Computed values

## cubic W (#223), Cr diffusing interstitially
optB86b-vdW on r2SCAN geometries results
remark: the same calculation in r2SCAN missed its lab check
height of the highest saddle point above the substitutional configuration of the diffusing atom: 5.93 eV

## hexagonal Hf (#194), Be diffusing interstitially
PBEsol on r2SCAN geometries results
remark: the same calculation in r2SCAN missed its lab check
height of the highest saddle point above the substitutional configuration of the diffusing atom: 1.82 eV